Computed values

r2SCAN+rVV10 gives the tetragonal TiAlN2(001) [rock salt (100)]/monoclinic AlGa3N4(010) [wurtzite (11-20)] interface a minimum interfacial distance of 1.89 Å and an interfacial dipole shift of -0.90 eV.